At the PBEsol + a wind-force scattering model level, the hop of a single Zn impurity into an adjacent Ir vacancy in cubic Ir in Fm-3m (migration path of 2.72 Å, initial-to-final site vector (0, 0.5, 0.5) in crystal coordinates) (remark: the same calculation in r2SCAN missed its lab check; its sign is often wrong in transition metals) shows an electron-wind parameter K = ρZ_wind for I ∥ jump vector, counted negative when the wind drives the atom along the electron flow of 29 μΩ·cm.
At the RPBE + a wind-force scattering model level, the migration of a lattice Cu atom into a neighboring V_Cu site in monoclinic CuAl in C2/m (2.63 Å hop, Δr = (-0.15, 0, -0.47) in fractional coordinates of the cell with β = 125°, Cu 4i site (NN Al, 2.38 Å) → Cu 4i site (NN Al, 2.49 Å)) (remark: the same calculation in r2SCAN missed its lab check) shows an electron-wind parameter K = ρZ_wind for I ∥ jump vector, counted negative when the wind drives the atom along the electron flow of -80 μΩ·cm.
At the PBEsol + a wind-force scattering model level, the migration of a lattice Ca atom into a neighboring V_Ca site in rhombohedral CaSi2 in R-3m (migration path of 3.87 Å, initial-to-final site vector (0, 1, 0) in crystal coordinates) (remark: the same calculation in r2SCAN missed its lab check; the scattering model may not suit this case; may be far off, as the crystal has few carriers) shows an electron-wind parameter K = ρZ_wind for I ∥ jump vector, counted negative when the wind drives the atom along the electron flow of 41 μΩ·cm.
According to RPBE + a wind-force scattering model, the migration of a lattice Al atom into a neighboring V_Al site in cubic Al2Sc in Fd-3m (migration path of 2.67 Å, initial-to-final site vector (0, 0.25, 0.25) in crystal coordinates) (remark: the same calculation in r2SCAN missed its lab check; its sign is often wrong in transition metals) has an electron-wind parameter K = ρZ_wind for I ∥ jump vector, counted negative when the wind drives the atom along the electron flow of -179 μΩ·cm.